Simulation summary

1. the gas-phase dissociative electron attachment e⁻ + BMe2(iPr) → BMe2⁻ + iPr: ωB97M-V//ωB97X-D3(BJ) (remark: not checked against measurements) thermochemical threshold energy at 0 K 4.07 eV
2. interstitial H in amorphous Ga-Zn oxide (Ga:Zn = 2:1), 168-atom sample no. 6: HSE06 (relaxed in HSE06) + transition-state theory with r²SCAN prefactors (remark: a learned potential made the glass; the activation energy is too high, to judge by measurements; the highest saddle's energy is only estimated) activation energy of the defect's diffusivity (charge +1, 100 to 400 °C) 1.30 eV, log10 of the diffusivity's Arrhenius prefactor in cm²/s (charge +1, 100 to 400 °C) -1.1
3. amorphous WN with one added Rh atom, initially placed in the largest voids and relaxed, averaged over sites: RPBE on r²SCAN geometries (remark: not checked against measurements; a learned potential made the glass; the glass settled further at some sites) solution energy (against bulk Rh) 0.79 eV
4. two-atom system of uncharged Cr and Pt in free space, ΔE = E_pair − ΣE_atom, lowest electronic state identified: scalar-relativistic ωB97M-V (remark: not checked against measurements; lacks spin-orbit coupling, which matters here) interaction energy (1 Å apart) 144.8 eV, interaction energy (1.1 Å apart) 88.04 eV, interaction energy (1.2 Å apart) 53.75 eV, interaction energy (1.3 Å apart) 32.43 eV, interaction energy (1.4 Å apart) 19.40 eV, interaction energy (1.5 Å apart) 11.35 eV
5. amorphous In-Ga-Zn oxide (In:Ga:Zn = 5:1:3), In atom (with a share of the trapped electrons; neighbours O at 2.06, 2.17, 2.30 and 2.39 Å; nearest metal In at 2.92 Å; 1.68 Å from the defect) at an O vacancy (charge 0; the missing O was bonded to 3 In and 1 Zn; nearest metals In at 1.7 Å, In at 1.8 Å, In at 2.7 Å, Zn at 2.7 Å and In at 3.6 Å): LAK on r²SCAN geometries (remark: such values missed their lab check, which had only other elements; a learned potential made the glass; the sign means little, as η is near 1) quadrupole coupling C_Q of ¹¹⁵In 250 MHz, field-gradient asymmetry η 0.87
6. gaseous Ga(NHMe)3, name: tris(methylamido)gallium: r²SCAN-D4//ωB97X-D3(BJ) (remark: not checked against measurements) adiabatic ionization energy 7.50 eV
7. amorphous In-Ga-Zn-O (In:Ga:Zn = 3:1:2), Zn atom (bonded to 4 O; 2.65 Å from the defect) at interstitial H (charge -1; as a hydroxyl; nearest metals Zn at 2.5 Å, Ga at 2.6 Å, Zn at 2.6 Å, Zn at 2.6 Å and In at 2.7 Å): HSE06 on r²SCAN geometries (remark: such values missed their lab check; a learned potential made the glass; it may ionize in a larger cell; metals trap two of the electrons, and in HSE06 such forms are almost never as stable as charge +1; includes a lasting rearrangement of the glass) quadrupole coupling C_Q of ⁶⁷Zn 14.7 MHz
8. two-atom system of uncharged V and Ga in free space, ΔE = E_pair − ΣE_atom, lowest electronic state identified: scalar-relativistic MP2 (remark: not checked against measurements) interaction energy (0.25 Å apart) 7734.9 eV, interaction energy (0.3 Å apart) 5009.9 eV, interaction energy (0.35 Å apart) 3432.3 eV, interaction energy (0.4 Å apart) 2446.8 eV, interaction energy (0.45 Å apart) 1701.3 eV, interaction energy (0.5 Å apart) 1200.3 eV
9. a-InGaZnO4 (low density, 5.53 g/cc), In atom (bonded to 5 O; to 4 O without the defect; 3.01 Å from the defect) at interstitial H (charge -1; as a hydroxyl; nearest metals Zn at 2.3 Å, Zn at 2.4 Å, Ga at 3.0 Å, In at 3.0 Å and Zn at 3.0 Å): LAK on r²SCAN geometries (remark: such values missed their lab check, which had only other elements; a learned potential made the glass; metals trap two of the electrons, and in HSE06 such forms are almost never as stable as charge +1; includes a lasting rearrangement of the glass) quadrupole coupling C_Q of ¹¹⁵In 200 MHz
10. the reaction SiF(CH3)2* → SiFCH3* + CH3* on Ru(0001): r²SCAN+rVV10//rev-vdW-DF2 (remark: the same calculation in rev-vdW-DF2 missed its lab check) activation barrier from the adsorbed reactant 0.23 eV
11. α-cristobalite SiO2(101) with 4.9 single silanols per nm², reaction O-HfCl3* + H2S → O-HfCl2(SH)* + HCl (co-reactant's ligand exchange; following O-H* + HfCl4 → O-HfCl3* + HCl; the grafted Hf is bonded to one O and one OH of the surface), 1.63 nm² cell: HSE06-D3(BJ)//r²SCAN+rVV10 (remark: r2SCAN+rVV10 missed its lab check on barriers; a higher saddle may lie on the way; a lower path may exist; the saddle covers only part of the step; the saddle may be that of another motion) activation barrier (from the adsorbed state) 0.96 eV, transition-state energy (relative to the separated reactants) 0.43 eV, reverse barrier (from the adsorbed products) 0.05 eV, overall barrier (largest rise from any state to a later one, desorption included) 1.12 eV
12. AlH(CH3CH(CH3)O) on Al3Ti(110) terminated by aluminum: optB88-vdW//rev-vdW-DF2 (remark: the same calculation in rev-vdW-DF2 missed its lab check) formation energy (against Al(s), CH4(g), H2O(g) and H2(g)) -0.22 eV
13. perovskite-type SrTiO3 in which barium replaces 4 of the strontium atoms in 8 formula units, one quasi-random cell, (001) film at +3% biaxial strain, space group Ama2: r²SCAN+rVV10 (remark: not checked against measurements; for one orientation of the dopants) largest displacement of O from its ideal site 0.11 Å
14. bcc Mo(110)/O (44.5 atoms/nm²)/bcc Mo(110) interface, listed in order from bottom to top, close-packed rows aligned in plane: r2SCAN (remark: an idealized interface; a lower structure may exist) net Bader charge per area of the O -49.3 e/nm²
15. CH3CHO* → CH3CO* + H* step on ruthenium/silicon-terminated CsCl-type RuSi(110): optB88-vdW//rev-vdW-DF2 (remark: the same calculation in rev-vdW-DF2 missed its lab check) activation barrier from the adsorbed reactant 0.55 eV, energy of the transition state relative to the gas-phase reactant -0.30 eV
16. polar orthorhombic (Pca21) Hf0.5Zr0.5O2 with Al on 6.25% of the cation sites and compensating vacancies on 1.56% of the O sites, (001) film at -2% biaxial strain, one quasi-random Hf15Zr15Al2O63 cell: PBEsol (remark: not checked against measurements) lattice constant a 5.126 Å, lattice constant b 4.914 Å, lattice constant c 5.109 Å
17. missing oxygen atom in amorphous In-Ga-Zn oxide with In, Ga and Zn in the atomic ratio 3:1:1, simulation cell of 168 atoms, sample ID 3, Fermi level at the conduction band bottom, energies vs. ½O2: HSE06 (relaxed in HSE06) (remark: a learned potential made the glass; not checked against measurements; the highest saddle's energy is only estimated) lowest formation energy plus long-range migration barrier (charge +2) 3.28 eV
18. the gas-phase ligand exchange Pt(CH2CHCH2)2 + SiH2Cl2 → Pt(CH2CHCH2)Cl + SiH2ClCH2CHCH2: ωB97X-D3(BJ) Pt-C distance (reacting bond in the first reactant) 2.11 Å, Pt-C Mayer bond order (reacting bond in the first reactant) 1.77, Hirshfeld charge on the Pt in the first reactant 0.27 e, Si-Cl distance (reacting bond in the second reactant) 2.04 Å, Si-Cl Mayer bond order (reacting bond in the second reactant) 1.18, Hirshfeld charge on the Si in the second reactant 0.35 e
19. H2* + Br* → HBr* + H* on Al3Ta (110), Al-terminated surface: optB88-vdW//rev-vdW-DF2 (remark: the same calculation in rev-vdW-DF2 missed its lab check) activation barrier from the separately adsorbed reactants 1.63 eV
20. gas-phase dissociative electron attachment e⁻ + Si(NH2)(NMe2)3 → Si(NMe2)3⁻ + NH2: r²SCAN-D4//ωB97X-D3(BJ) (remark: not checked against measurements) thermochemical threshold energy at 0 K 3.52 eV
21. Cl on O's site in amorphous In-Ga-Zn oxide (In:Ga:Zn = 1:4:1), at an O site originally bonded to Ga at 1.83 Å, Ga at 1.87 Å, In at 2.25 Å: HSE06 (remark: a learned potential made the glass; not checked against measurements; one site in one model) reaction energy of filling the O vacancy (negative if favourable) (from ½Cl2, charge 0 when empty and +1 when filled, Fermi level at the conduction band minimum) -1.93 eV, reaction energy of filling the O vacancy (negative if favourable) (from ½Cl2, charge +2 when empty and +1 when filled, Fermi level at the conduction band minimum) -2.78 eV
22. near-interface interstitial H atom in the pseudomorphic Al0.25Ga0.75N-on-GaN(0001) stack, 5.0 Å into the Al0.25Ga0.75N from interface 1, the Ga face, (0001), of GaN against Al0.25Ga0.75N, bonded to 1 Ga + 1 N at charge +1, bonded to 1 Al + 2 Ga at charge -1: HSE06 (remark: one site in one model; this method missed its lab check; includes rebonding) mass-weighted displacement ΔQ between the charge states (+1/-1) 7.6 amu^½ Å
23. LaRh6Ge4 in P-6m2, r2SCAN lattice parameters and atomic positions: r²SCAN + SOC + Boltzmann transport with a constant mean free path (remark: not checked against measurements) transverse orbital magnetoresistance Δρ/ρ (averaged over three axes, with field times mean free path at 100 T nm) 1.2 %, transverse orbital magnetoresistance Δρ/ρ (averaged over three axes, with field times mean free path at 1000 T nm) 34 %, longitudinal orbital magnetoresistance Δρ/ρ (averaged over three axes, with field times mean free path at 100 T nm) 0.31 %, longitudinal orbital magnetoresistance Δρ/ρ (averaged over three axes, with field times mean free path at 1000 T nm) 8.8 %
24. β-Ga2O3:Si (C2/m) with [Si] = 1.6×10²¹ cm⁻³ (4.17% of the Ga sites), ordered array of neutral impurities, 4 nearest-neighbor O, pure host's r2SCAN lattice, local symmetry Cs, spin-orbit coupling neglected: LAK on r²SCAN geometries (remark: the same calculation in HSE06 missed its lab check) optical effective mass along a (undoped host with as many electrons in rigid bands) 0.498 m_e, optical effective mass along b (undoped host with as many electrons in rigid bands) 0.478 m_e, optical effective mass normal to a and b (undoped host with as many electrons in rigid bands) 0.475 m_e
25. the gas-phase dissociative ionization e⁻ + MoCl2Br3 → MoCl2Br2 + Br⁺ + 2 e⁻: PBE0-D3(BJ)//ωB97X-D3(BJ) (remark: not checked against measurements) thermochemical threshold energy at 0 K 13.01 eV
26. 4H-carborundum in P63mc, substitutional Al impurity at the Si site, polytype 4H, defect charge -1, Si position with 4-fold C coordination at 1.89-1.90 Å: r2SCAN (remark: such values missed their lab check; the frozen core may make Si's shifts 10 to 20% too large) initial-state Si 2p binding-energy shift from the perfect crystal (mean over 11 atoms 3.1 Å from the defect's centre) -0.48 eV
27. gas-phase reaction MoCl4(NCMe)2 + H2 → MoHCl3(NCMe)2 + HCl, NCMe: acetonitrile: PBE0-D3(BJ) (remark: not checked against measurements) reaction enthalpy at 298 K 98.3 kJ/mol, reaction entropy at 298 K and 1 bar 30 J/(mol K)
28. a free-standing (001) film of 4 cation layers cut from polar orthorhombic (Pca21) ZrO2, polar axis c, bare, faces named by its polarization as cut: r²SCAN+rVV10 (remark: not checked against measurements; the film left that phase as it relaxed, and what it became depends on the search) effective coordination number in cation layer 1 (counted from the polarization's positive face) 4.8, effective coordination number in cation layer 2 (counted from the polarization's positive face) 6.0, effective coordination number in cation layer 3 (counted from the polarization's positive face) 6.0, effective coordination number in cation layer 4 (counted from the polarization's positive face) 4.8
29. bare Cu(111), reaction CoCp2 → C10H9Co* + H* (by C-H scission; CoCp2 = bis(cyclopentadienyl)cobalt) at a full inhibitor layer of butanethiol (bound by BuSH → C4H9S* + ½ H2; 6.1 per nm²), less one molecule per cell,, 1.48 nm² cell, gas at 10 Pa: transition-state theory on r²SCAN+rVV10 (remark: not checked against measurements; with estimated vibrations) Arrhenius activation energy of the reaction from the adsorbed state (250 °C) 2.04 eV, log10 of the prefactor of the reaction from the adsorbed state in s⁻¹ (250 °C) 11.2, log10 of the rate constant of the reaction from the adsorbed state in s⁻¹ (250 °C) -8.4, log10 of the reverse rate constant in s⁻¹ (250 °C) 7.3, log10 of the reaction probability per collision (250 °C) -20.1
30. clean tungsten (110) surface, ordered monolayer of the sulfonic acid C8H18O3S (R-SO3H → RSO3* + ½ H2, R = octyl), 4.72 × 10¹⁴ molecules/cm², 1 per cell: rev-vdW-DF2 (remark: this kind of calculation missed its lab check) monolayer thickness (from the uncoated surface's top atom to the molecules', not counting H) 11.5 Å
31. NiAl (nickel monoaluminide) in Pm-3m, migration of the B interstitial: r²SCAN+rVV10 on rescaled r²SCAN geometries (remark: not checked against measurements; one hop wasn't confirmed by a DFT saddle, so a barrier may be higher; a lower path may have been missed) migration barrier for diffusion in three dimensions (without zero-point energy) 0.25 eV, migration barrier for diffusion in three dimensions (with zero-point energy from r2SCAN) 0.22 eV
32. the gas-phase reaction ScCp2(OH) → ScCp2 + OH: a collision-limit estimate on PBE0-D3(BJ) (remark: not checked against measurements) log10 of an upper bound on the high-pressure rate constant in s⁻¹ (200 °C) -33.8, log10 of an upper bound on the high-pressure rate constant in s⁻¹ (300 °C) -24.8, log10 of an upper bound on the high-pressure rate constant in s⁻¹ (400 °C) -18.6